| crystal | space group | theory | total magnetic moment per atom [μB/atom] |
|---|---|---|---|
| AsF5 | P6_3/mmc, hexagonal | r2SCAN meta-GGA | 0.00 |
| CoFe2V3O8 | R-3m | r2SCAN meta-GGA | 0.00 |
| LiV2O4 | Imma, orthorhombic | r2SCAN+U | 0.43 |
| LiRuWO6 | P-31c, trigonal | r2SCAN meta-GGA | 0.00 |